## tetragonal perovskite barium titanium oxide, strontium on the barium site (Sr_Ba)
DD-RSH-CAM results
remark: the perfect host is probably unstable at 0 K
d_min(Sr–O), q = 0: 2.67 angstrom
Sr off-site displacement, q = 0: 0.09 angstrom

## wurtzite BeO (P63mc), Sr on Be's site
DD-RSH-CAM results
d_min(Sr–O), q = +2: 2.13 angstrom
Sr off-site displacement, q = +2: 0.12 angstrom
d_min(Sr–O), q = +1: 2.12 angstrom
Sr off-site displacement, q = +1: 0.09 angstrom
d_min(Sr–O), q = 0: 2.14 angstrom
Sr off-site displacement, q = 0: 0.04 angstrom